Simulation summary

SnH3SBr3 [Pmc21]; r²SCAN+rVV10 shifted to the HSE06 gap; long-wavelength limit of the optical refractive index n_∞ 2.32; ion-clamped dielectric constant 5.40; optical constant n at 589 nm 2.62; Δn(λ → ∞) 0.248; refractive-index anisotropy at 589 nm 0.290; direct absorption edge (α = 1 μm⁻¹) 1.45 eV
K2BaCaSb2 [Pmc21]; r²SCAN+rVV10 shifted to the HSE06 gap; long-wavelength limit of the optical refractive index n_∞ 2.65; ion-clamped dielectric constant 7.00; optical constant n at 589 nm 3.36; Δn(λ → ∞) 0.061; refractive-index anisotropy at 589 nm 0.140; direct absorption edge (α = 1 μm⁻¹) 1.85 eV
SmHS [P-6m2]; r²SCAN shifted to the HSE06 gap; long-wavelength limit of the optical refractive index n_∞ 2.60; ion-clamped dielectric constant 6.76; optical constant n at 589 nm 2.76; Δn(λ → ∞) 0.046; refractive-index anisotropy at 589 nm 0.076; direct absorption edge (α = 1 μm⁻¹) 3.06 eV
La2CuTiSe5 [Cmc21]; r²SCAN shifted to the HSE06 gap; long-wavelength limit of the optical refractive index n_∞ 3.12; ion-clamped dielectric constant 9.71; optical constant n at 589 nm 3.58; Δn(λ → ∞) 0.078; refractive-index anisotropy at 589 nm 0.068; direct absorption edge (α = 1 μm⁻¹) 1.45 eV
Na2MnGaF8 [Cmmm]; r²SCAN+U shifted to the HSE06 gap; long-wavelength limit of the optical refractive index n_∞ 1.44; ion-clamped dielectric constant 2.07; optical constant n at 589 nm 1.45; Δn(λ → ∞) 0.086; refractive-index anisotropy at 589 nm 0.091; Abbe number V_d 63
C12H8MnN6O5 [P-1]; r²SCAN+rVV10 shifted to the HSE06 gap; long-wavelength limit of the optical refractive index n_∞ 1.78; ion-clamped dielectric constant 3.16; optical constant n at 589 nm 1.82; Δn(λ → ∞) 0.305; refractive-index anisotropy at 589 nm 0.339; Abbe number V_d 20
BaAl2Sb2O7 [R32]; r²SCAN shifted to the HSE06 gap; long-wavelength limit of the optical refractive index n_∞ 1.82; ion-clamped dielectric constant 3.29; optical constant n at 589 nm 1.86; Δn(λ → ∞) 0.085; refractive-index anisotropy at 589 nm 0.101; Abbe number V_d 26
SrNi4O8 [R-3m]; r²SCAN+U shifted to the HSE06 gap; long-wavelength limit of the optical refractive index n_∞ 2.42; ion-clamped dielectric constant 5.88; optical constant n at 589 nm 2.73; Δn(λ → ∞) 0.461; refractive-index anisotropy at 589 nm 0.684; direct absorption edge (α = 1 μm⁻¹) 2.03 eV
Sr2ScRuO6 [C2/m]; r²SCAN shifted to the HSE06 gap; long-wavelength limit of the optical refractive index n_∞ 2.31; ion-clamped dielectric constant 5.34; optical constant n at 589 nm 2.50; Δn(λ → ∞) 0.039; refractive-index anisotropy at 589 nm 0.077; direct absorption edge (α = 1 μm⁻¹) 2.86 eV
Na3Ba2SrBiSb2 [Amm2]; r²SCAN shifted to the HSE06 gap with spin–orbit coupling; long-wavelength limit of the optical refractive index n_∞ 3.00; ion-clamped dielectric constant 8.98; optical constant n at 589 nm 3.91; Δn(λ → ∞) 0.020; refractive-index anisotropy at 589 nm 0.651; direct absorption edge (α = 1 μm⁻¹) 1.38 eV
Li3VO4·8H2O [P1]; r²SCAN+rVV10 shifted to the HSE06 gap; long-wavelength limit of the optical refractive index n_∞ 1.57; ion-clamped dielectric constant 2.48; optical constant n at 589 nm 1.59; Δn(λ → ∞) 0.008; refractive-index anisotropy at 589 nm 0.008; Abbe number V_d 40
Li4FeO4 [P-1]; r²SCAN+U shifted to the HSE06 gap; long-wavelength limit of the optical refractive index n_∞ 2.07; ion-clamped dielectric constant 4.27; optical constant n at 589 nm 2.53; Δn(λ → ∞) 0.253; refractive-index anisotropy at 589 nm 0.763; direct absorption edge (α = 1 μm⁻¹) 1.90 eV
Li2HfN2 [P-3m1]; r²SCAN shifted to the HSE06 gap; long-wavelength limit of the optical refractive index n_∞ 2.47; ion-clamped dielectric constant 6.10; optical constant n at 589 nm 2.59; Δn(λ → ∞) 0.249; refractive-index anisotropy at 589 nm 0.304; Abbe number V_d 15
Sr3CoPtO6 [C2/c]; r²SCAN+U shifted to the HSE06 gap; long-wavelength limit of the optical refractive index n_∞ 2.06; ion-clamped dielectric constant 4.25; optical constant n at 589 nm 2.11; Δn(λ → ∞) 0.090; refractive-index anisotropy at 589 nm 0.101; Abbe number V_d 29
Rb3KRh2O6 [C2/m]; r²SCAN shifted to the HSE06 gap; long-wavelength limit of the optical refractive index n_∞ 1.83; ion-clamped dielectric constant 3.36; optical constant n at 589 nm 2.44; Δn(λ → ∞) 0.385; refractive-index anisotropy at 589 nm 1.575; direct absorption edge (α = 1 μm⁻¹) 2.14 eV
TlAgPuBr6 [P-31c]; r²SCAN+rVV10 shifted to the HSE06 gap; long-wavelength limit of the optical refractive index n_∞ 2.16; ion-clamped dielectric constant 4.66; optical constant n at 589 nm 2.10; Δn(λ → ∞) 0.051; refractive-index anisotropy at 589 nm 0.059; direct absorption edge (α = 1 μm⁻¹) 1.16 eV